First-principles data

- Ba2TiSnO6 (space group Fm-3m): RPBE mean atomic volume 14.3 A^3/atom